Q: What does MACE-MPA-0 (machine-learned potential) give for Zn on the Fe site (ZnFe) (next to 8 Fe) in D03 Fe₃Al (1 in 24)?
A: The ΔE_sub is 0.61 eV.